We ran optB88-vdW//rev-vdW-DF2 on N2H4 on Ru(0001) at an initial Cp coverage of 1.3 nm⁻² (slab area 1.59 × 10⁻¹⁴ cm² per cell) (remark: the same calculation in rev-vdW-DF2 missed its lab check on clean surfaces) and found that its Ead (negative = bound) is -1.40 eV.